crystal	symmetry	system	method	computed bandgap energy [eV]	experimental value
tetragonal AlNbO<sub>6</sub>Sr<sub>2</sub>	I4/m	uniaxial strain ∥ [110]: +2.4%, transverse dimensions constant	DFT (PBEsol)	2.96	-
orthorhombic ClF<sub>3</sub>K<sub>2</sub>Pd	Amm2	-	mBEEF	1.87	-
monoclinic Br<sub>2</sub>GaI	C2/m	under 1 GPa pressure	HSE06+D3	3.81	-
tetragonal NiTi<sub>2</sub>	I4/mmm	-1.2% equibiaxial strain in (001)	r²SCAN+rVV10	0.00	-
AlBN2	R3m	at 6 GPa	B1WC	4.40	-
SrPt2ZnCd	I-4m2	-	HSE06 hybrid DFT	0.00	-
InGa5Sb6	R3	-1% biaxial strain in the (0001) plane	GW (G0W0 from r²SCAN)	0.65	-
hexagonal ZnZr<sub>5</sub>	P-62m	-	optB86b-vdW	0.00	-
Ni4SiGe	Imma	-	r2SCAN meta-GGA	0.00	-
monoclinic LaO<sub>4</sub>Sc	Cm	-	HSE06 hybrid DFT	5.20	-
hexagonal B<sub>4</sub>TiY	P6/mmm	-	OFR2	0.00	-
monoclinic Ag<sub>2</sub>CdS<sub>2</sub>Se<sub>2</sub>Sn	Pm	-	HSE06 hybrid DFT	0.28	-
tetragonal AgCCa<sub>2</sub>Ir	P4/mmm	-	HSE06 hybrid DFT	0.00	-
trigonal AgScTe<sub>2</sub>	P3m1	-	r2SCAN meta-GGA	0.80	-
trigonal Bi<sub>2</sub>K<sub>2</sub>PbSn	P3m1	-	TASK	0.45	-
Cd5S4Te	P3m1	-	GW (G0W0 from r²SCAN)	0.64	CdS0.8Te0.2 (alloy): optical gap = 2.0 eV (film, direct allowed transition, Tauc plot)
MgB2C2	Pnnm	-	HSE06 hybrid DFT	2.25	-
tetragonal Co<sub>4</sub>Si	I4/m	-1% axial strain in the [001] direction	HSE06 hybrid DFT	0.00	-
CaMg2Sb2	P-3m1	+1.5% uniaxial strain along [11-20]	revPBE0	1.85	-
tetragonal S<sub>5</sub>SnSr<sub>4</sub>	I4/mmm	-	r²SCAN+SOC	0.87	-
tetragonal MgNb<sub>2</sub>Ru<sub>3</sub>	P4/mmm	-	WC	0.00	-
monoclinic Ga2Ag2SeSTe2	C2, monoclinic	+1% (001) biaxial strain, out-of-plane dimension fixed	evGW0@r²SCAN	1.38	-
tetragonal MoN<sub>4</sub>Zn<sub>3</sub>	I-42m	-	HSE06 hybrid DFT	2.88	-
rhombohedral ordered Mg<sub>0.5</sub>Hg<sub>0.5</sub>S	R3m	in the MgCdS<sub>2</sub> lattice	HSE06 hybrid DFT	1.75	-